Computed values

With r²SCAN+rVV10, we obtain for an orthorhombic (Pca2_1) Hf0.5Zr0.5O2(111) ferroelectric capacitor with Ru(0001) electrodes at zero bias (cation-ordered monodomain film of 6 cation layers, hcp Ru strained to the film lattice, sharp interfaces, P relative to cubic fluorite, top interface with 1/2 excess O per terminal cation, P toward the top electrode) (remark: not checked against measurements) a P_z(film center)/P_z(bulk) of 122 %.